DFT results

| Crystal | Case | Method | Remark | Greatest recoil energy of any of the slab's N atoms [eV] | Greatest recoil energy of any of the slab's H atoms [eV] | Greatest recoil energy of any of the slab's Cl atoms [eV] |
|---|---|---|---|---|---|---|
| (0001) surface of β-Si3N4 bearing 6.0 NH2 and 6.0 NH per nm², with 6.0 NH2 per nm² replaced by Cl | one impact of a neutral 25 eV Ar atom, incident along the normal, on a line that passes 0.08 Å from H 0.7 Å above the top and 0.49 Å from N 0.1 Å below the top, slab at 0 K | r2SCAN molecular dynamics | one trajectory, not a mean | 4.81 | 3.10 | 0.53 |